DFT results

SnGeS4 in I4_1/a, #88, 2D sheet, 3-layer-thick film by DFT (LDA) => electron affinity 4.92 eV
Sb2SeTe2 in Pm, #6, 2D sheet, 3-layer-thick film by PBE+D3(BJ) => mean distance to the nearest neighbour 2.941 Å, height between the outermost atoms 26.92 Å, mean spacing of the layers 9.821 Å
thorium digermanide (ThGe2) in Cmmm, #65, (100) surface plane, 4.0-Å-thick slab by DFT-PBEsol => work function 4.74 eV
alpha-quartz silica(0001) in P3_121, #152, 9.2-Å-thick slab by DFT-PBEsol => ionization energy 8.54 eV; vs experiment: SiO2 (amorphous): ionisation energy 9.4 eV
Ge3Si11 in Cm, #8, neutral missing Ge atom (site 3 of 3), 56-atom simulation cell by RPBE => net spin moment of the cell 0.088 μB, largest spin moment on one atom 0.009 μB
TiO2 in Pnma by DFT-PBE => lattice constant a 5.983 Å, lattice constant b 3.775 Å, lattice constant c 9.064 Å, density 2.591 g/cm³, mean distance to the nearest neighbour 1.843 Å, shortest distance between two atoms 1.787 Å; vs experiment: TiO2 (rutile, P42/mnm): density 4.26 g/cm³ (specific gravity)
SnSi4C5 in R3m, #160 by DFT-PBE => calculated widest gap near the Fermi level 0.769 eV, calculated gap between filled and empty levels 0.769 eV
MnVP2 in Pmn2_1, #31 by DFT-PBEsol => lattice constant a 3.072 Å, lattice constant b 5.277 Å, lattice constant c 5.930 Å, density 5.798 g/cm³, mean distance to the nearest neighbour 2.300 Å, shortest distance between two atoms 2.293 Å
AgCuPdSn in Pmn21, (100) surface, 6.8 Å film by DFT-PBEsol => calculated band gap 0.00 eV
CoIr2 in P-3m1, #164 by RPBE (remark: doubtful) => net magnetic moment 0.51 μB/atom
Be2Cd3S4Te(100) in I-4m2, #119, 5.8-Å-thick slab by DFT-PBEsol => mean distance to the nearest neighbour 2.283 Å, distance between the film's outermost nuclei 4.992 Å, shortest distance between two atoms 2.044 Å
Al5PAs4 in I-4m2, #119 by MS2 (remark: doubtful) => mean electron effective mass 0.33 m_e
HfTi2(100) in C2/m, #12, 7.3-Å-thick slab by DFT-r2SCAN (remark: doubtful: it includes the strain energy of another functional's geometry) => surface energy 1.92 J/m2
Ga5N2P2As in R3m, #160, neutral missing P atom (site 2 of 2), 40-atom supercell, referenced to the pure elements by DFT-PBE (remark: doubtful: it includes the strain energy of another functional's geometry) => formation energy 2.23 eV
In2CTe in R3m, (11-20) surface, 3.9 Å film by DFT-PBEsol => mean distance to the nearest neighbour 2.284 Å, distance between the film's outermost nuclei 2.652 Å, shortest distance between two atoms 2.105 Å
Sc2CSe in R3m, #160, neutral missing Sc atom (7-fold site), 28-atom simulation cell by DFT-r2SCAN => net spin moment of the cell 3 μB, largest spin moment on one atom 0.829 μB